First-principles data

According to PBEsol on r2SCAN+rVV10 geometries, a free-standing (111) film of 5 cation layers cut from polar orthorhombic (Pca21) HfO2 (polar axis c, with 1 × (O²⁻ added on the positive face and O²⁻ taken off on the negative face) per 45 Å² cell) (remark: not checked against measurements; includes the effect of the field from its faces' net charge) has an energy change ΔE on adding charges to the faces of the bare film, per pair (negative if exothermic) of 0.007 eV. At the PBEsol on r2SCAN+rVV10 geometries level, a free-standing (110) film of 6 cation layers cut from tetragonal (P42/nmc) ZrO2 (indexed on a 3.6 × 3.6 × 5.2 Å cell, with 3 H2O taken up on each face per 26 Å² cell) (remark: the same calculation in r2SCAN+rVV10 missed its lab check; the bare film is only metastable) shows a ΔE per adsorbed H2O with respect to the clean film (negative when adsorption is favored) of -1.356 eV. At the HSE06 on r2SCAN+rVV10 geometries level, a freestanding (101)-oriented Hf0.5Zr0.5O2 thin film 6 cation layers thick, cut from the ferroelectric orthorhombic Pca2_1 phase (polar c axis, alternating Hf/Zr planes, (1×2) surface cell, 1 O²⁻ added to the positive face and as many removed from the negative face per 74 Å²) (remark: not checked against measurements; the bare film is only metastable) shows an energy change ΔE on adding charges to the faces of the bare film, per pair (negative if exothermic) of -0.426 eV and an IE shift vs. bare film (from bulk Ev, avg. of both faces) of -0.26 eV.